Calculated properties

harmonic transition-state theory on r2SCAN+rVV10//rev-vdW-DF2 predicts that CH* + O* → OH* + C* on the Ru(10-15) surface (remark: the same calculation in rev-vdW-DF2 missed its lab check on barriers) has a log10 of the forward rate constant in s⁻¹ (200 °C, per site at unit coverages) of 0.8, a log10 of the forward rate constant in s⁻¹ (300 °C, per site at unit coverages) of 2.9, a log10 of the forward rate constant in s⁻¹ (400 °C, per site at unit coverages) of 4.4 and a log10 of the backward rate constant in s⁻¹ (300 °C, per site at unit coverages) of 5.8.
harmonic transition-state theory on r2SCAN+rVV10//rev-vdW-DF2 predicts that the reaction MoCp(CO)(NO)* → Mo(CO)(NO)* + (Cp)* on Mo(110) (remark: the same calculation in rev-vdW-DF2 missed its lab check on barriers; a much lower path may exist; an earlier saddle may be higher; no saddle, and the path may rise further) has a log10 of the forward rate constant in s⁻¹ (200 °C) of -8.9, a log10 of the forward rate constant in s⁻¹ (300 °C) of -5.2, a log10 of the forward rate constant in s⁻¹ (400 °C) of -2.6 and a log10 of the backward rate constant in s⁻¹ (300 °C, per site at unit coverages) of -3.3.